First-principles data

Q: What does rev-vdW-DF2 give for PbSSeZn [No. 156] (uniaxially strained by -3% along [0001]) (remark: without LO-TO splitting)?
A: The highest optical phonon frequency at Γ is 224 cm^-1.

Task: estimate the r2SCAN+rVV10 result for HfIP [No. 156].
Answer: theoretical E_gap 1.97 eV

Q: What does PBE+U give for Cs3LaO8V2 [No. 11]?
A: The mean atomic volume is 19.7 A^3/atom.

Task: estimate the GGA-PBE result for Cu2HfSb4Sr [No. 99] (under 4 GPa).
Answer: DOS within ~0.2 eV of E_F 0.357 states/eV per atom

Task: estimate the GGA-PBEsol result for hexagonal WO3 [P6/mmm].
Answer: ΔE (vs. P21/c phase) 21.12 meV/atom

Q: What does PET-OMat-S (machine-learned potential) give for Al5CoNi3Ru [No. 38]?
A: The Voigt–Reuss–Hill shear modulus is 74.46 GPa, the polycrystalline Young's modulus (Hill) is 194.4 GPa, the Poisson's ratio (Hill) is 0.306, the speed of sound (longitudinal, polycrystalline) is 6.466 km s⁻¹, the transverse elastic wave velocity in the polycrystal is 3.421 km s⁻¹ and the θ_D from elastic constants is 493.3 K.

Q: What does r²SCAN give for TlSe-type GaInSe2 (-1.5% equibiaxial strain in (110))?
A: The strain energy is 2.763 meV/atom and the average of the two in-plane principal stresses (tension taken as positive) is -1.073 GPa.

Task: estimate the CHGNet 0.3.0 (machine-learned potential) result for Hf3Pt [No. 194] (under 5 GPa).
Answer: mean atomic volume 19.2 A^3/atom

Task: estimate the GGA-PBEsol result for Cl2Li2NbP2Ta [No. 187].
Answer: DOS within ~0.4 eV of E_F 0.574 states/eV per atom

Q: What does HSE06 give for AlYO3 [P3m1] (at 4.5 GPa)?
A: The theoretical E_gap is 4.72 eV.

Q: What does PET-OMat-S (machine-learned potential) give for zinc-blende SnC [F-43m]?
A: The mean atomic volume is 16.4 A^3/atom.

Task: estimate the GGA-PBEsol result for As2BePb [No. 160].
Answer: mass density 6.571 g cm⁻³, mean nearest-neighbour distance 2.396 angstrom, cell parameter a 4.002 angstrom, lattice constant c 20.00 angstrom and average distance from the Pb site to its 4 nearest neighbors 2.688 angstrom